{"formula": "Nb3S4", "sg": "Pmma", "xc": "r²SCAN", "crystal density [g/cc]": 5.44, "signed distance to the hull of all other phases (positive above) [meV atom⁻¹]": 50, "E_coh per atom [eV atom⁻¹]": 5.70, "N(EF) [per eV per atom]": 0.18}
{"formula": "CuCdSi3As5", "sg": "Pna21", "xc": "r²SCAN+rVV10", "crystal density [g/cc]": 4.87, "signed distance to the hull of all other phases (positive above) [meV atom⁻¹]": 20, "E_coh per atom [eV atom⁻¹]": 3.64}
{"formula": "triclinic AuInHfO5", "sg": "P1, No. 1", "xc": "r²SCAN", "crystal density [g/cc]": 8.65, "signed distance to the hull of all other phases (positive above) [meV atom⁻¹]": 43, "E_coh per atom [eV atom⁻¹]": 5.32}
{"formula": "trigonal SnSe3", "sg": "P-3m1, No. 164", "xc": "r²SCAN+rVV10", "crystal density [g/cc]": 5.73, "signed distance to the hull of all other phases (positive above) [meV atom⁻¹]": 52, "E_coh per atom [eV atom⁻¹]": 3.17}